* Dy4Rh7Ge6 (Im-3m): DFT (r2SCAN) reflectance at 450 nm 44 %, reflectance at 550 nm 56 %, reflectance at 633 nm 56 %, reflectance at 650 nm 56 %
* Ti<sub>4</sub>HgGaN<sub>2</sub> (P-6m2, no. 187): DFT (r2SCAN) reflectance at 450 nm 49 %, reflectance at 550 nm 53 %, reflectance at 633 nm 54 %, reflectance at 650 nm 55 %
* Ba<sub>2</sub>ScPd<sub>4</sub>Sb<sub>3</sub> (P-4m2, no. 115): DFT (r2SCAN) reflectance at 450 nm 36 %, reflectance at 550 nm 41 %, reflectance at 633 nm 45 %, reflectance at 650 nm 47 %
* Ca<sub>2</sub>CuGa<sub>3</sub>Ge<sub>4</sub> (P-4m2, no. 115): DFT (r2SCAN) reflectance at 450 nm 56 %, reflectance at 550 nm 57 %, reflectance at 633 nm 56 %, reflectance at 650 nm 57 %
* Na<sub>6</sub>InSn<sub>2</sub> (R-3m, no. 166): DFT (r2SCAN) reflectance at 450 nm 57 %, reflectance at 550 nm 45 %, reflectance at 633 nm 43 %, reflectance at 650 nm 43 %
* Sc<sub>2</sub>Pd<sub>2</sub>Ge (C2/c, no. 15): DFT (r2SCAN) reflectance at 450 nm 43 %, reflectance at 550 nm 49 %, reflectance at 633 nm 55 %, reflectance at 650 nm 56 %
* Ta<sub>2</sub>Ni<sub>3</sub>Pt<sub>4</sub> (C2/m, no. 12): DFT (r2SCAN) reflectance at 450 nm 56 %, reflectance at 550 nm 55 %, reflectance at 633 nm 54 %, reflectance at 650 nm 54 %
* TaFe4Co (F-43m): DFT (r2SCAN) reflectance at 450 nm 51 %, reflectance at 550 nm 62 %, reflectance at 633 nm 59 %, reflectance at 650 nm 60 %
* Y2Cu5Al5 (Pmmm): DFT (r2SCAN) reflectance at 450 nm 54 %, reflectance at 550 nm 54 %, reflectance at 633 nm 53 %, reflectance at 650 nm 53 %
* YMg<sub>2</sub>CBi (P4/mmm, no. 123): DFT (r2SCAN) reflectance at 450 nm 48 %, reflectance at 550 nm 49 %, reflectance at 633 nm 47 %, reflectance at 650 nm 46 %
* ScRh<sub>2</sub>B<sub>2</sub> (I4/mmm, no. 139): DFT (r2SCAN) reflectance at 450 nm 50 %, reflectance at 550 nm 57 %, reflectance at 633 nm 56 %, reflectance at 650 nm 56 %
* BaCu2S3 (Immm): DFT (r2SCAN) reflectance at 450 nm 15 %, reflectance at 550 nm 36 %, reflectance at 633 nm 36 %, reflectance at 650 nm 35 %